Relaxed structures from a DFT study of these cases:
- a 2-atom Bi cluster on hydroxylated monoclinic HfO2(-111), with 2.3 terminal OH and 2.3 bridging OH per nm²
- a single Bi adatom on hydroxylated monoclinic HfO2(-111), with 2.3 terminal OH and 2.3 bridging OH per nm²
- a 3-atom Bi cluster on hydroxylated monoclinic HfO2(-111), with 2.3 terminal OH and 2.3 bridging OH per nm²
- a 4-atom Bi cluster on hydroxylated monoclinic HfO2(-111), with 2.3 terminal OH and 2.3 bridging OH per nm²
- a 5-atom Bi cluster on hydroxylated monoclinic HfO2(-111), with 2.3 terminal OH and 2.3 bridging OH per nm²
- a 6-atom Bi cluster on hydroxylated monoclinic HfO2(-111), with 2.3 terminal OH and 2.3 bridging OH per nm²

They can include metastable forms and reference structures, such as a clean host or a free molecule. Learned potentials proposed many of the starting structures, and made any amorphous part.

A slab (Bi6H12Hf36O78), relaxed in PBEsol with the first 45 atoms held:
132
Lattice="11.8704 0 0 -4.9449 11.0328 0 0 0 29.8" pbc="T T F"
H 5.752 0.768 2.002
H 0.146 4.445 2.002
H 6.412 8.123 2.002
O 6.536 0.736 2.554
O 0.931 4.414 2.554
O 7.197 8.091 2.554
H 7.313 2.318 2.788
H 1.708 5.995 2.788
H -3.897 9.673 2.788
O 7.826 3.063 3.194
O 2.221 6.74 3.194
O -3.384 10.418 3.194
O 10.59 0.437 3.717
O 4.985 4.115 3.717
O -0.62 7.792 3.717
O 4.18 0.523 3.891
O -1.425 4.201 3.891
O 4.84 7.878 3.891
O 1.743 1.993 4.308
Hf 9.5 2.306 4.263
O 8.008 5.67 4.308
Hf 3.895 5.984 4.263
O 2.403 9.348 4.308
Hf -1.71 9.662 4.263
Hf 6.26 0.164 4.484
O 8.253 0.694 4.527
Hf 3.756 2.563 4.467
Hf 0.655 3.842 4.484
O 2.648 4.372 4.527
Hf -1.849 6.241 4.467
Hf 6.92 7.519 4.484
O -2.957 8.05 4.527
Hf 4.416 9.918 4.467
Hf 0.508 0.409 4.787
Hf 6.773 4.087 4.787
Hf 1.168 7.764 4.787
O 5.818 2.115 5.187
O 0.212 5.793 5.187
O 6.478 9.47 5.187
O -0.556 2.245 5.378
O 5.71 5.923 5.378
O 0.105 9.6 5.378
O 8.502 3.201 5.728
O 2.897 6.879 5.728
O -2.708 10.556 5.728
O 3.701 2.772 6.432
O -1.903 6.452 6.433
O 4.36 10.126 6.434
O 6.615 0.151 6.789
O 1.009 3.831 6.786
O 7.271 7.508 6.792
O 0.208 0.299 6.937
O 6.474 3.98 6.939
O 0.869 7.654 6.937
Hf 5.493 1.975 7.287
Hf -0.114 5.653 7.288
Hf 6.147 9.332 7.293
Hf -0.264 2.282 7.543
Hf 0.395 9.636 7.54
O 4.221 0.414 7.602
O -1.383 4.092 7.604
Hf 5.999 5.963 7.566
O 4.881 7.768 7.61
O 9.629 1.686 7.684
O 4.022 5.362 7.688
O -1.585 9.041 7.683
Hf 8.508 3.498 7.751
Hf 2.907 7.172 7.756
Hf -2.701 10.852 7.75
Hf 8.368 0.122 7.991
Hf 2.758 3.799 7.985
Hf -2.849 7.477 7.987
O 1.765 1.797 8.352
O 8.031 5.479 8.353
O 2.42 9.15 8.357
O 7.236 1.954 8.505
O 1.632 5.63 8.509
O -3.976 9.306 8.512
O 4.547 2.996 8.836
O -1.057 6.678 8.84
O 5.212 10.353 8.848
O -0.277 2.554 9.57
O 5.986 6.229 9.602
O 0.37 9.903 9.571
O 8.803 3.53 9.918
O 3.204 7.207 9.938
O -2.408 10.883 9.919
O 2.426 3.657 10.074
O -3.174 7.342 10.082
O 3.085 11.026 10.074
Hf 1.466 1.692 10.509
Hf 7.731 5.36 10.506
Hf 2.11 9.041 10.501
O 5.596 1.397 10.748
O -0.003 5.082 10.747
Hf 7.592 1.936 10.79
Hf 4.491 3.207 10.797
Hf 1.994 5.609 10.789
Hf -1.113 6.887 10.801
O 6.254 8.759 10.791
Hf -3.62 9.293 10.779
Hf 5.143 10.586 10.827
O 0.247 0.103 10.995
Hf -1.253 3.477 11.038
O 6.508 3.768 11.011
O 0.9 7.45 11.011
Hf -0.599 10.828 11.041
Hf 5.002 7.156 11.107
O 9.658 1.587 11.404
O 4.056 5.22 11.396
O -1.557 8.929 11.415
O 3.89 9.049 11.543
O 3.264 1.667 11.567
O -2.332 5.346 11.561
O 0.424 2.73 12.088
O 6.745 6.384 12.092
O 1.079 10.088 12.091
H 1.614 10.889 12.45
H 0.958 3.523 12.464
H 7.253 7.156 12.494
O 7.312 1.251 12.703
O 1.697 4.929 12.705
O -3.868 8.695 12.745
H 8.128 1.127 13.221
H 2.518 4.852 13.22
H -3.013 8.635 13.204
Bi 5.628 9.854 14.05
Bi 4.102 7.29 14.315
Bi 2.907 9.82 15.387
Bi 7.092 9.474 16.67
Bi 5.727 6.816 16.848
Bi 4.407 9.262 17.993

A slab (Bi6H12Hf36O78), relaxed in rev-vdW-DF2 with the first 45 atoms held:
132
Lattice="11.8704 0 0 -4.9449 11.0328 0 0 0 29.8" pbc="T T F"
H 5.752 0.768 2.002
H 0.146 4.445 2.002
H 6.412 8.123 2.002
O 6.536 0.736 2.554
O 0.931 4.414 2.554
O 7.197 8.091 2.554
H 7.313 2.318 2.788
H 1.708 5.995 2.788
H -3.897 9.673 2.788
O 7.826 3.063 3.194
O 2.221 6.74 3.194
O -3.384 10.418 3.194
O 10.59 0.437 3.717
O 4.985 4.115 3.717
O -0.62 7.792 3.717
O 4.18 0.523 3.891
O -1.425 4.201 3.891
O 4.84 7.878 3.891
O 1.743 1.993 4.308
Hf 9.5 2.306 4.263
O 8.008 5.67 4.308
Hf 3.895 5.984 4.263
O 2.403 9.348 4.308
Hf -1.71 9.662 4.263
Hf 6.26 0.164 4.484
O 8.253 0.694 4.527
Hf 3.756 2.563 4.467
Hf 0.655 3.842 4.484
O 2.648 4.372 4.527
Hf -1.849 6.241 4.467
Hf 6.92 7.519 4.484
O -2.957 8.05 4.527
Hf 4.416 9.918 4.467
Hf 0.508 0.409 4.787
Hf 6.773 4.087 4.787
Hf 1.168 7.764 4.787
O 5.818 2.115 5.187
O 0.212 5.793 5.187
O 6.478 9.47 5.187
O -0.556 2.245 5.378
O 5.71 5.923 5.378
O 0.105 9.6 5.378
O 8.502 3.201 5.728
O 2.897 6.879 5.728
O -2.708 10.556 5.728
O 3.695 2.769 6.447
O -1.91 6.446 6.449
O 4.354 10.12 6.45
O 6.618 0.147 6.804
O 1.012 3.826 6.803
O 7.275 7.504 6.808
O 0.205 0.294 6.956
O 6.471 3.976 6.958
O 0.865 7.649 6.955
Hf 5.492 1.977 7.31
Hf -0.114 5.655 7.311
Hf 6.147 9.333 7.315
O 4.22 0.411 7.635
Hf -0.266 2.276 7.571
O -1.383 4.09 7.638
Hf 5.998 5.957 7.593
O 4.88 7.765 7.642
Hf 0.393 9.632 7.567
O 9.626 1.676 7.696
O 4.02 5.352 7.701
O -1.588 9.031 7.692
Hf 8.505 3.49 7.769
Hf 2.904 7.163 7.774
Hf -2.704 10.843 7.769
Hf 8.364 0.111 8.023
Hf 2.754 3.787 8.018
Hf -2.852 7.466 8.019
O 1.768 1.789 8.386
O 8.034 5.471 8.387
O 2.423 9.142 8.389
O 7.232 1.948 8.539
O 1.628 5.623 8.544
O -3.981 9.299 8.55
O 4.551 2.996 8.881
O -1.051 6.677 8.884
O 5.214 10.345 8.891
O -0.286 2.529 9.616
O 5.978 6.209 9.645
O 0.363 9.881 9.614
O 8.806 3.52 9.957
O 3.207 7.192 9.977
O -2.403 10.872 9.958
O 2.419 3.643 10.128
O -3.179 7.329 10.135
O 3.077 11.015 10.127
Hf 2.113 9.026 10.546
Hf 1.469 1.676 10.557
Hf 7.733 5.348 10.555
O 5.594 1.375 10.788
O -0.005 5.057 10.785
O 6.254 8.739 10.849
Hf 7.588 1.924 10.861
Hf 4.49 3.195 10.857
Hf 1.991 5.593 10.861
Hf -1.112 6.873 10.86
Hf -3.619 9.278 10.852
Hf 5.143 10.574 10.883
O 0.246 0.091 11.052
Hf -1.261 3.459 11.097
O 6.505 3.76 11.065
O 0.9 7.438 11.075
Hf -0.605 10.811 11.1
Hf 4.995 7.141 11.165
O 9.655 1.57 11.472
O 4.056 5.208 11.463
O -1.551 8.912 11.477
O 3.258 1.648 11.647
O -2.337 5.329 11.641
O 3.884 9.033 11.614
O 0.414 2.695 12.168
O 6.734 6.352 12.17
O 1.077 10.06 12.168
H 1.598 10.837 12.549
H 0.936 3.46 12.569
H 7.243 7.092 12.603
O 7.294 1.317 12.799
O 1.684 4.975 12.798
O -3.858 8.74 12.84
H -3.014 8.682 13.32
H 8.09 1.237 13.354
H 2.481 4.92 13.351
Bi 5.619 9.948 14.171
Bi 4.137 7.321 14.437
Bi 2.896 9.845 15.562
Bi 7.161 9.534 16.775
Bi 5.818 6.83 16.968
Bi 4.474 9.281 18.162
